Computed values

In3AlAs4 [P-43m], Pt on Al's site, an ordered alloy; DFT-HSE06; distance from the Pt atom to its nearest neighbour, As (charge +2): 2.41 Å; displacement of the Pt atom from the lattice site (charge +2): 0.09 Å; distance from the Pt atom to its nearest neighbour, As (charge +1): 2.41 Å; displacement of the Pt atom from the lattice site (charge +1): 0.23 Å